Simulation summary

Q: What does r²SCAN+rVV10 give for CrV₃P₄ (space group #6) (+2% biaxial strain in the (001) plane)?
A: The density of states within about 0.2 eV of the Fermi level is 0.541 states/eV per atom.

Q: What does rev-vdW-DF2 give for RhNi₃Al₄ (space group #123)?
A: The density of states within about 0.2 eV of the Fermi level is 0.511 states/eV per atom.

Task: estimate the HSE06 hybrid DFT result for ZrCo₅ (space group #191).
Answer: density of states within about 0.2 eV of the Fermi level 0.447 states/eV per atom, spin polarisation near the Fermi level -14.95 % and largest spin moment on one atom 1.997 μB

Task: estimate the DFT (PBEsol) result for Y₄AlAs₅ (space group #87).
Answer: density of states within about 0.2 eV of the Fermi level 0.137 states/eV per atom

Q: What does DFT (PBEsol) give for Zr₃NO (space group #148) (+3.38% shear strain between [1-100] and [0001])?
A: The density of states within about 0.2 eV of the Fermi level is 0.487 states/eV per atom, the energy relative to the unstrained cell is 5.570 meV/atom and the shear stress is 3.717 GPa.

Task: estimate the DFT-LDA result for Co4Cu3 (space group I4/mmm) (on the lattice of Co4Pt3).
Answer: density of states within about 0.2 eV of the Fermi level 1.124 states/eV per atom, spin polarisation near the Fermi level -67.12 % and largest spin moment on one atom 1.625 μB

Q: What does r2SCAN meta-GGA give for La2Ni4Al3Si (space group P-4m2)?
A: The density of states within about 0.2 eV of the Fermi level is 0.702 states/eV per atom.

Task: estimate the SOGGA result for ordered CdS₀.₄Te₀.₆ (space group #166).
Answer: density of states within about 0.2 eV of the Fermi level 0.283 states/eV per atom